r2SCAN meta-GGA predicts that RhNiAg2F8 (001) (P2/m, No. 10) (terminated by a half layer of Ag, with 2 F beneath) has a work function of 6.2 eV.
r2SCAN meta-GGA predicts that Ba3Ge5 (001) (Cmcm, No. 63) (terminated by 2 Ba, with Ge beneath) has a work function of 2.3 eV.
r2SCAN meta-GGA predicts that the (131) surface of Y5ZrN6 (C2/m) (ending in N over Y5ZrN4) has a work function of 1.9 eV.
r2SCAN meta-GGA gives In3P2O8 (100) (I-43d, No. 220) (terminated by a half layer of O, with P, 2 O, 3 In, 2 O, P, 4 O and P beneath) a work function of 5.7 eV.
r2SCAN meta-GGA predicts that In2Co3S2 (0001) (R-3m, No. 166) (terminated by a half layer of In, with S beneath) has a work function of 4.8 eV.
r2SCAN meta-GGA predicts that MnP-type MoAs (101) (As-terminated, with As and Mo beneath) has a work function of 4.7 eV.
r2SCAN meta-GGA gives Sn2Y (001) (Cmcm, No. 63) (Sn2Y-terminated, with Sn2Y beneath) a work function of 3.9 eV.
r2SCAN meta-GGA predicts that the (101) surface of La3Ta2N6 (I4/mmm) (ending in TaN over N) has a work function of 2.5 eV.
r2SCAN meta-GGA gives ScO (010) (Pmmn, No. 59) (O-terminated, with Sc beneath) a work function of 2.4 eV.
r2SCAN meta-GGA gives InPd6Ti (001) (P4/mmm, No. 123) (terminated by 2 Pd, with TiPd beneath) a work function of 4.6 eV.
r²SCAN+rVV10 predicts that Au3La3Sb4 (211) (I-43d, No. 220) (Au-terminated, with 2 Sb beneath) has a work function of 4.7 eV.
r2SCAN meta-GGA predicts that MoTi4Ba5O15 (010) (Cmmm, No. 65) (terminated by a half layer of O, with BaTiO, 2 O, BaTiO, 2 O, BaTiO, 2 O and BaMoO beneath) has a work function of 4.2 eV.
r2SCAN meta-GGA gives ZrYAs2 (10-14) (R-3m, No. 166) (ZrYAs2-terminated, with ZrYAs2 beneath) a work function of 3.5 eV.
r2SCAN meta-GGA gives the (100) surface of TaW (C2/m) (ending in TaW over TaW) a work function of 4.0 eV.
r2SCAN meta-GGA predicts that PdMnSb4 (001) (P2/m, No. 10) (Sb-terminated, with Mn beneath) has a work function of 4.8 eV.
r2SCAN meta-GGA predicts that Cu4Y3Ge4 (001) (Immm, No. 71) (terminated by a half layer of Y, with 2 Cu beneath) has a work function of 3.3 eV.
r2SCAN meta-GGA predicts that NiYGe (001) (Pnma, No. 62) (Y-terminated, with Y beneath) has a work function of 2.8 eV.
r2SCAN meta-GGA predicts that the (10-11) surface of Ta6Fe7 (R-3m) (ending in half a plane of Ta over 2 Fe) has a work function of 4.2 eV.
r2SCAN meta-GGA predicts that Ta4C3N (210) (Pm-3m, No. 221) (Ta2C2-terminated, with Ta2CN beneath) has a work function of 3.9 eV.
r2SCAN meta-GGA gives η-Al2NiTi3N (100) (terminated by 4 Ti, with Ti beneath) a work function of 3.8 eV.
r²SCAN+rVV10 gives Bi5ZnK6 (011) (Pmmn, No. 59) (KBi-terminated, with K beneath) a work function of 2.7 eV.
r2SCAN meta-GGA gives the (111) surface of Cr3Ir (Pm-3n) (ending in 3 Cr over Ir) a work function of 4.0 eV.
r²SCAN+rVV10 gives Bi2Pd2Sr (001) (P4/nmm, No. 129) (terminated by a half layer of Sr, with Pd beneath) a work function of 2.7 eV.
r²SCAN+rVV10 predicts that CoEr6Te2 (031) (Amm2, No. 38) (terminated by 2 Er, with 2 Te beneath) has a work function of 2.9 eV.